First-principles data

Ti-V compound TiV5, slab model of the (110) surface, around 14 Å thick, {211} surface in the parent cubic setting, substitutional Nb on the outermost V sites by DFT (PBEsol) -> mean nearest-neighbour (NN) spacing 2.514 Å, thickness excluding van der Waals radii 13.39 Å, substituent–host NN distance in the slab 2.505 Å
RhIn2 (space group Fm-3m), (111) surface, 3.6 Å film by r2SCAN+SOC -> E_vac − EF 4.3 eV
Pt-In-Ga compound Pt10InGa5 (space group P2/m) by PET-OMat-S (machine-learned potential) -> G_Hill 49.35 GPa, aggregate Young's modulus Y (VRH) 134.9 GPa, maximum zone-centre vibrational frequency of the computational cell 227.0 cm^-1, ΔH_mix relative to Pt5Ga3 (Pbam) and Pt5In3 (Pbam) 15.93 meV per atom, ν_VRH 0.367, vL (polycrystal) 3.846 km s⁻¹
Sc-Ag-In compound Sc5Ag4In (space group P4/mmm), (110) face, 9.6 Å slab by r2SCAN+SOC -> density of electronic states g(E) within roughly 0.2 eV on either side of the Fermi level 0.875 states/eV per atom
Ru2GeSi (space group Fm-3m), cobalt incorporated on the ruthenium sublattice, 1-in-16 replacement by DFT (r2SCAN) -> cell parameter a 5.910 Å, average distance from the dopant site to its 8 nearest neighbors 2.535 Å, relative variation of the volume per atom -0.627 %
MgYAg6 (space group C2/m), Pb substituting for Ag (next to 8 Ag, 3 Mg and 1 Y), 16.7% Pb by r2SCAN+SOC -> density of electronic states g(E) within roughly 0.4 eV on either side of the Fermi level 0.335 states/eV per atom
lanthanum thallium carbide (La3TlC) (space group Pm-3m) by WC -> density of electronic states g(E) within roughly 0.4 eV on either side of the Fermi level 0.763 states/eV per atom
Ta-W-Mo compound TaWMo3 (space group I4mm), niobium incorporated on the tungsten sublattice, 1-in-5 replacement by AM05 -> density of electronic states g(E) within roughly 0.4 eV on either side of the Fermi level 0.445 states/eV per atom
Zr-Au-Ga compound Zr4AuGa (space group P4/mcc), neutral zirconium vacancy, 24-atom host supercell, chemical potentials taken from the elemental phases by DFT (r2SCAN) -> formation energy E_f 3.0 eV
Ti2TaVO8 (space group Imm2) by hybrid DFT (HSE06) -> magnetic moment per atom 0.2 μ_B/atom
Hg4SeTe3 (space group P-4m2) by hybrid DFT (HSE06) (remark: doubtful: the k-mesh, or the interpolation on it, may be too coarse) -> theoretical largest Eg near the Fermi energy 0.299 eV, theoretical electronic gap between occupied and empty levels 0.299 eV
Sr-Au-Al compound Sr2Au3Al6 (space group P31m), calcium incorporated on the strontium sublattice, 1-in-6 replacement by DFT (r2SCAN) -> substitution energy -0.1 eV
strontium dialuminate (space group C2/c), tellurium incorporated on the aluminum sublattice (site 1 of 2), 1-in-8 replacement by r2SCAN+D3(BJ)-ATM -> substitution energy 8.7 eV
GdB2 (space group P6/mmm), (11-20) surface, 4.9 Å film by DFT (PBEsol) -> E_vac − EF 3.1 eV
palladium arsenide (Pd4As) (space group P-421c), (001) face, 11.3 Å slab by HSEsol -> density of electronic states g(E) within roughly 0.2 eV on either side of the Fermi level 0.416 states/eV per atom
W3GeSi5(110) surface (space group I4mm), 9.1 Å slab by hybrid DFT (HSE06) -> density of electronic states g(E) within roughly 0.2 eV on either side of the Fermi level 0.340 states/eV per atom
half-Heusler TiIrAs(110) surface, 4.2 Å slab by hybrid DFT (HSE06) -> theoretical E_gap 0.5 eV
Mg-Cu-Zn compound MgCu3Zn2, slab model of the (10-10) surface, ~11 Å thick by DFT (PBEsol) -> cell parameter a 4.143 Å, unit-cell parameter b 10.85 Å, mean nearest-neighbour (NN) spacing 2.475 Å, thickness excluding van der Waals radii 9.432 Å
zirconium iridium platinum silicide (Zr2IrPtSi2) (space group Pmn21), (100) face, 3.9 Å slab by hybrid DFT (HSE06) (remark: doubtful: the average over energy may be far from the value at the Fermi level itself, and can even change the other way) -> density of electronic states g(E) within roughly 0.2 eV on either side of the Fermi level 0.702 states/eV per atom
Ti2NbGe2 (space group P4/mbm), neutral Ti vacancy, 40-atom cell by DFT (r2SCAN) -> density of electronic states g(E) within roughly 0.4 eV on either side of the Fermi level 0.553 states/eV per atom
Li2VGeO5 (space group P4/nmm) by r2SCAN+SOC -> maximum site-projected spin moment 1.003 Bohr magnetons, magnitude of the largest atomic orbital magnetic moment 0.011 Bohr magnetons
Ba3La3AsP2Se3 (space group Cm) by MACE-MPA-0 (machine-learned potential) -> V/N 33 Å³ per atom
ScZr2ZnN (space group P4/mmm), neutral Zr vacancy, 30-atom cell, from the pure elements by DFT (LDA) (remark: doubtful: it includes the strain energy of another functional's geometry) -> formation energy E_f 2.9 eV
TiMoAg3Al3 (space group Pmmm) by DFT (PBEsol) -> density of electronic states g(E) within roughly 0.4 eV on either side of the Fermi level 0.724 states/eV per atom
Ca2Pd6Ge3 (space group P-62m) by WC -> density of electronic states g(E) within roughly 0.4 eV on either side of the Fermi level 0.477 states/eV per atom
potassium lithium fluoride (KLi2F3) (space group I4/mmm) by DFT (LDA) -> theoretical E_gap 6.6 eV
Au3Al3SeS5 (space group Cm) by DFT (PBEsol) -> formation energy from the elements -0.7 eV atom⁻¹
In2GaP2As (space group Cm), Pb substituting for In (next to 1 As and 3 P), 1 in 12 by DFT (PBEsol) (remark: doubtful) -> M_tot per cell 0.325 Bohr magnetons, maximum site-projected spin moment 0.032 Bohr magnetons
In3AlAs4 (space group Amm2), Pb substituting for In (site 1 of 2), 1 in 12 by DFT (PBEsol) -> substitution energy 1.1 eV
Nb4AuSiC2 (space group P-6m2) by AM05 -> density of electronic states g(E) within roughly 0.4 eV on either side of the Fermi level 0.499 states/eV per atom
Nb-Pt-Ag-Pd compound Nb2Pt2Ag3Pd5 (space group Cm) by HSEsol -> theoretical E_gap 0.0 eV
potassium sodium zinc selenide (KNaZnSe2) (space group C2/c), (001) face, 10.8 Å slab by hybrid DFT (HSE06) -> mean nearest-neighbour (NN) spacing 2.670 Å, vertical distance between the film's topmost and bottommost nuclei 9.134 Å, smallest interatomic separation 2.311 Å